Q: What does HSE06-D3(BJ)//r2SCAN+rVV10 give for the reaction Zr(SCH3)2* + F* + CH3SH(g) → Zr(SCH3)3* + HF(g) at a top Zr atom (originally bonded to 6 F; already out on the surface, 6.4 Å from its lattice site) on fluorinated monoclinic ZrO2(-111), with 18.0 F per nm² (in a rebuilt form of the surface, 1.33 nm² cell) (remark: not checked against measurements; a state may be metastable; includes a rearrangement of the surface; the surface has many rebuilt forms, and lower ones may exist; the surface is metastable, as it has a lower form)?
A: The reaction energy of the ligand uptake step is 0.65 eV.

Q: What does r2SCAN+rVV10 give for the reaction La(CH3COO)* + Cl* + CH3COOH(g) → La(CH3COO)2* + HCl(g) at a top La atom (originally bonded to 8 Cl) on LaCl₃(10-10) facet (A = 1.96 nm² per surface cell) (remark: not checked against measurements)?
A: The reaction energy of the ligand uptake step is -0.17 eV.

Q: What does rev-vdW-DF2//r2SCAN+rVV10 give for the reaction ZrI2* + F* + SiI4(g) → ZrI3* + SiFI3(g) at a top Zr atom (originally bonded to 6 F) on amorphous ZrF4 (1.39 nm² cell) (remark: not checked against measurements; one site of one small amorphous model)?
A: The reaction energy of the ligand uptake step is 0.55 eV.

Task: estimate the HSE06-D3(BJ)//r2SCAN+rVV10 result for the reaction Al(C2H5)2* + F* + C2H6(g) → Al(C2H5)3* + HF(g) at a top Al atom (originally bonded to 5 F) on α-AlF₃(11-20) slab (A = 1.39 nm² per surface cell) (remark: not checked against measurements; a state may be metastable).
Answer: reaction energy of the ligand uptake step 2.56 eV